At the r2SCAN+rVV10 level, an N DB with three Ga back bonds near the SiO2/Al0.25Ga0.75N interfaces on the polar faces (0.9 Å into the Al0.25Ga0.75N from interface 2, the N face, (000-1), of Al0.25Ga0.75N against SiO2, total charge 0, reaction: N• + H2 → N-H + H) (remark: one path at one site in one model; a route with other bond changes is lower; a higher saddle may be missing; not checked against measurements) shows a forward barrier of 1.12 eV and a reverse barrier of 1.46 eV.

According to ωB97M-V/C-PCM//B3LYP-D4, the aqueous cleavage of the Ga-P bond of Ga(OH)2(H2O)-PH2 (a cluster model of GaP) by acid hydrolysis with H3O⁺ (2 further explicit waters, etchant at 1 mol/L, hydrolysis) (remark: this method missed its lab check; in ωB97M-V/SMD it lies below a neighboring minimum, so is no barrier from that side; the vibrations don't confirm a saddle; includes the metal's uptake of water; the metal may hold too few waters) has a Gibbs energy of the second transition state relative to the separated reactants (Ga-P breaks, 25 °C) of -20.1 kJ/mol.

According to r2SCAN+rVV10, a 5-layer stack of WS2 in AbA CaC BcB CbC BcB stacking (sites lettered from the bottom, anions in capitals) (remark: not checked against measurements) has a mean electrostatic potential at layer 5's atoms minus layer 4's (from the bottom) of -6.9 mV and an electron transfer upward from layer 4 to layer 5 of 0.07 ×10¹² cm⁻².

At the PBEsol on HSE06 geometries level, a carbon dopant on an oxygen site in wurtzite ZnO (No. 186) (charge -1, spin 1/2, about C1 symmetry, nucleus: Zn with 1 C at 1.95 Å and 3 O at 1.99 to 2.03 Å, 1.95 Å from the atom with the most spin) (remark: the isotropic part lacks core polarization) shows an isotropic ⁶⁷Zn hyperfine coupling a of 33.8 MHz and an axial ⁶⁷Zn hyperfine coupling b (A∥ = a + 2b) of 6.44 MHz.

At the r2SCAN+rVV10//rev-vdW-DF2 level, an adlayer of MoCp on Si-terminated Mo3Si(110) (2.03 nm² cell) (remark: not checked against measurements; a forced packing, past saturation) shows a mean formation energy per adsorbate (4.4 per nm², against Mo(s), CH4(g) and H2(g)) of 5.93 eV and a mean formation energy per adsorbate (5.9 per nm², against Mo(s), CH4(g) and H2(g)) of 6.69 eV.

According to r2SCAN+rVV10, one H2 molecule in amorphous Ta2O5 (at one cell's bottleneck, in a ring of 6 Ta and 6 O atoms, centred 1.74 Å from the nearest atom of the undisturbed glass, closest contact H to O 2.11 Å, at the transition state) (remark: a learned potential made the glass; bonds of the glass change) has a Bader charge of the molecule of 0.00 e, a bond length in the molecule of 0.736 Å, a largest displacement of an atom of the glass of 0.63 Å and a strain energy of the glass of 0.78 eV.

According to r2SCAN+rVV10, a full inhibitor layer of benzaldehyde (bound by benzaldehyde → C7H5O* + ½ H2) on bare Ru(0001) (1.57 nm² cell, 2.5 molecules per nm²) has a mean length of the O-Ru bonds to the surface of 2.16 Å, a mean length of the C-Ru bonds to the surface of 2.27 Å, a mean Bader charge of a molecule's largest adsorbed fragment of -0.92 e and a change in the cell's dipole moment from the uninhibited surface (positive if its positive end points outward) of 1.08 e Å.

According to transition-state theory on rev-vdW-DF2//r2SCAN+rVV10, the reaction C5H4N* + H2O → pyridine + OH* at a full inhibitor layer of pyridine (bound by pyridine → C5H4N* + ½ H2; 4.5 per nm²) on bare TiN(100) (1.78 nm² cell, gas at 10 Pa) (remark: r2SCAN+rVV10 missed its lab check on layers' densities and losses) has a Arrhenius activation energy of the reaction from the adsorbed state (250 °C) of 0.14 eV, a log10 of the rate constant of the reaction from the adsorbed state in s⁻¹ (250 °C) of 11.4, a log10 of the reverse rate constant in s⁻¹ (250 °C) of 3.8, a Arrhenius activation energy of desorption of the gaseous product (250 °C) of 0.94 eV, a log10 of the rate constant of desorption of the gaseous product in s⁻¹ (250 °C) of 8.7 and a log10 of the reaction probability per collision (250 °C) of 0.0.